Computed values

β-Si3N4(0001) with 6.0 Cl and 6.0 NH per nm², reaction Cl* + Hf(NMe2)4 → NMe2* + HfCl(NMe2)3 (Hf(NMe2)4 = tetrakis(dimethylamido)hafnium), 1.50 nm² cell, gas at 10 Pa; transition-state theory on HSE06-D3(BJ)//r²SCAN+rVV10 (remark: r2SCAN+rVV10 missed its lab check on sticking probabilities); Arrhenius activation energy of the reaction from the adsorbed state (250 °C) 2.14 eV; log10 of the rate constant of the reaction from the adsorbed state in s⁻¹ (250 °C) -11.9; log10 of the reverse rate constant in s⁻¹ (250 °C) -18.6; log10 of the reaction probability per collision (250 °C) -25.5
a-HfO₂ (F coverage: 6.7 nm⁻²), reaction [C4H9S]* + MoO2Cl2 → Cl* + [C4H9S]MoO2Cl at a full inhibitor layer of butanethiol (bound by BuSH + F* → C4H9S* + HF; 4.2 per nm²), less one molecule per cell,, cell footprint 1.19 nm², gas pressure set to 10 Pa; transition-state theory on optB88-vdW//r²SCAN+rVV10 (remark: not checked against measurements; from a constrained structure, not a true saddle; one patch of a glass that a learned potential made; the slab has a lower form; the true top may be higher; with estimated vibrations); Arrhenius activation energy of the reaction from the adsorbed state (400 °C) 0.73 eV; log10 of the rate constant of the reaction from the adsorbed state in s⁻¹ (400 °C) 7.8; log10 of the reaction probability per collision (400 °C) -2.8
methylated amorphous SiO₂ with 2.8 Si-CH₃/nm² and 1.4 OH/nm² (model of SiOCH), reaction C2H3O2* + HCl → AcOH + Cl* at a full inhibitor layer of acetic acid (bound by AcOH + OH* → C2H3O2* + H2O; 0.7 per nm²), cell footprint 1.45 nm², gas pressure set to 10 Pa; transition-state theory on HSE06-D3(BJ)//r²SCAN+rVV10 (remark: r2SCAN+rVV10 missed its lab check on layers' densities and losses; a higher saddle may lie on the way; one patch of a glass that a learned potential made; the saddle covers only part of the step; the slab may have a lower form); Arrhenius activation energy of the reaction from the adsorbed state (250 °C) 0.74 eV; log10 of the rate constant of the reaction from the adsorbed state in s⁻¹ (250 °C) 3.4; log10 of the reverse rate constant in s⁻¹ (250 °C) 4.6; log10 of the reaction probability per collision (250 °C) -8.3
hydroxylated wurtzite ZnO(0001), with 5.6 bridging OH per nm², reaction [C4H9S]* + Hf(NMe2)4 → NMe2* + [C4H9S]Hf(NMe2)3 (Hf(NMe2)4 = tetrakis(dimethylamido)hafnium) at a full inhibitor layer of butanethiol (bound by BuSH + OH* → C4H9S* + H2O; 5.5 per nm²), 1.44 nm² cell, gas at 10 Pa; transition-state theory on optB88-vdW//r²SCAN+rVV10 (remark: not checked against measurements; from a constrained structure, not a true saddle; the polar slab has an unscreened field; with estimated vibrations); Arrhenius activation energy of the reaction from the adsorbed state (250 °C) 7.25 eV; log10 of the rate constant of the reaction from the adsorbed state in s⁻¹ (250 °C) -62.1; log10 of the reaction probability per collision (250 °C) -75.0
clean W(110), reaction AlMe2(OiPr) → AlC4H10O* + CH3* (AlMe2(OiPr) = isopropoxodimethylaluminium) at a full inhibitor layer of aniline (bound by aniline → C6H6N* + ½ H2; 2.7 per nm²), less one molecule per cell,, cell footprint 1.48 nm², gas pressure set to 10 Pa; transition-state theory on optB88-vdW//r²SCAN+rVV10 (remark: not checked against measurements; with estimated vibrations); Arrhenius activation energy of the reaction from the adsorbed state (250 °C) 0.14 eV; log10 of the rate constant of the reaction from the adsorbed state in s⁻¹ (250 °C) 11.7; log10 of the reverse rate constant in s⁻¹ (250 °C) 10.0; log10 of the forward rate per site in s⁻¹, ignoring the reverse reaction (250 °C) 4.3
bare TiN(100), reaction Ru(tmm)(CO)3 → Ru(tmm)(CO)2* + CO* (Ru(tmm)(CO)3 = tricarbonyl(trimethylenemethane)ruthenium) at a full inhibitor layer of iodoethane (bound by EtI → C2H5* + I*; 1.7 per nm²), 1.78 nm² cell, gas at 10 Pa; transition-state theory on r²SCAN+rVV10 (remark: not checked against measurements; an unconfirmed saddle; its electronic state is in doubt; with estimated vibrations); Arrhenius activation energy of the reaction from the adsorbed state (250 °C) 1.24 eV; log10 of the prefactor of the reaction from the adsorbed state in s⁻¹ (250 °C) 13.1; log10 of the rate constant of the reaction from the adsorbed state in s⁻¹ (250 °C) 1.1; log10 of the forward rate per site in s⁻¹, ignoring the reverse reaction (250 °C) -0.4
clean Rh(111), reaction MoCl5 → MoCl4* + Cl* at a full inhibitor layer of butanethiol (bound by BuSH → C4H9S* + ½ H2; 7.0 per nm²), less one molecule per cell,, cell footprint 0.99 nm², gas pressure set to 10 Pa; transition-state theory on rev-vdW-DF2//r²SCAN+rVV10 (remark: not checked against measurements; an inhibitor lifts off the surface, over an unknown barrier; each molecule is taken to wait as the bound ion; from a constrained structure, not a true saddle; includes a rearrangement of the surface; its electronic state is in doubt; r2SCAN+rVV10's magnetism here may be an artefact; the adsorbed precursor is ionized, so this holds only at about one per cell; the inhibitors move aside, over an unknown barrier; the reference layer relaxed to a lower form; the top may be a constrained point on the way into the layer; with estimated vibrations); Arrhenius activation energy of the reaction from the adsorbed state (400 °C) 3.72 eV; log10 of the rate constant of the reaction from the adsorbed state in s⁻¹ (400 °C) -15.7
bare Ru(0001), reaction HfCp2Me2 → C12H15Hf* + H* (by C-H scission; HfCp2Me2 = bis(cyclopentadienyl)dimethylhafnium) at a full inhibitor layer of acetylacetone (enol) (bound by Hacac → C5H7O2* + ½ H2; 2.5 per nm²), less one molecule per cell,, 1.57 nm² cell, gas at 10 Pa; transition-state theory on r²SCAN+rVV10 (remark: not checked against measurements; with estimated vibrations); Arrhenius activation energy of the reaction from the adsorbed state (250 °C) 0.72 eV; log10 of the prefactor of the reaction from the adsorbed state in s⁻¹ (250 °C) 13.1; log10 of the rate constant of the reaction from the adsorbed state in s⁻¹ (250 °C) 6.1; log10 of the reverse rate constant in s⁻¹ (250 °C) 4.4; log10 of the reaction probability per collision (250 °C) -1.2
clean Cu(100), reaction HfCp(NMe2)3 → Hf(NMe2)3* + C5H5* (HfCp(NMe2)3 = (cyclopentadienyl)tris(dimethylamido)hafnium), cell footprint 1.01 nm², gas pressure set to 10 Pa; transition-state theory on optB88-vdW//r²SCAN+rVV10 (remark: r2SCAN+rVV10 missed its lab check on sticking probabilities; a higher saddle may lie on the way; crowded by its periodic images; the adsorbed molecule has a nearly broken bond; with estimated vibrations); Arrhenius activation energy of the reaction from the adsorbed state (250 °C) 0.79 eV; log10 of the rate constant of the reaction from the adsorbed state in s⁻¹ (250 °C) 3.2; log10 of the forward rate per site in s⁻¹, ignoring the reverse reaction (250 °C) 0.7
clean Mo(110), reaction [C7H5O2]* + MoO2Cl2 → Cl* + [C7H5O2]MoO2Cl* at a full inhibitor layer of benzoic acid (bound by PhCOOH → C7H5O2* + ½ H2; 2.0 per nm²), cell footprint 1.54 nm², gas pressure set to 10 Pa; transition-state theory on r²SCAN+rVV10 (remark: not checked against measurements; a lower path may exist; from a constrained structure, not a true saddle; the top may be a constrained point on the way into the layer; with estimated vibrations); Arrhenius activation energy of the reaction from the adsorbed state (400 °C) 1.89 eV; log10 of the prefactor of the reaction from the adsorbed state in s⁻¹ (400 °C) 13.2; log10 of the rate constant of the reaction from the adsorbed state in s⁻¹ (400 °C) -0.9; log10 of the reverse rate constant in s⁻¹ (400 °C) 9.4; log10 of the forward rate per site in s⁻¹, ignoring the reverse reaction (400 °C) -0.9
Si(100)-(2×1), with one H on each dimer atom, carrying the product of Si-H* + MoCp2H2 → Si-MoH2(C5H5)* + CpH, reaction MoH2(C5H5)* + H2 → MoH3* + CpH, cell footprint 1.18 nm², gas pressure set to 10 Pa; transition-state theory on rev-vdW-DF2//r²SCAN+rVV10 (remark: not checked against measurements; a barrierless path may exist; a higher saddle may lie on the way; the precursor's own reaction is doubtful; the saddle covers only part of the step); Arrhenius activation energy of the reaction from the adsorbed state (250 °C) 1.40 eV; log10 of the rate constant of the reaction from the adsorbed state in s⁻¹ (250 °C) -5.1; log10 of the reverse rate constant in s⁻¹ (250 °C) 2.4; log10 of the forward rate per site in s⁻¹, ignoring the reverse reaction (250 °C) -11.4
amorphous Al2O3 with 7.2 OH per nm², reaction O-H* + MoO2Cl2 → O-MoO2Cl* + HCl at a full inhibitor layer of butylsilane (bound by SiH3(nBu) + H* → SiC4H11* + H2; 2.7 per nm²), less one molecule per cell,, 1.11 nm² cell, gas at 10 Pa; transition-state theory on r²SCAN+rVV10 (remark: not checked against measurements; a higher saddle may lie on the way; an unconfirmed saddle; one patch of a glass that a learned potential made; the slab has a lower form; with estimated vibrations); Arrhenius activation energy of the reaction from the adsorbed state (400 °C) 0.43 eV; log10 of the prefactor of the reaction from the adsorbed state in s⁻¹ (400 °C) 13.2; log10 of the rate constant of the reaction from the adsorbed state in s⁻¹ (400 °C) 10.0; log10 of the reverse rate constant in s⁻¹ (400 °C) 11.2; log10 of the reaction probability per collision (400 °C) -2.3